Formula & Symmetry & Method & Calculated band gap E_g [eV] \\
\hline
Ta4NiGe & I422 & DFT-r2SCAN & 0.0 \\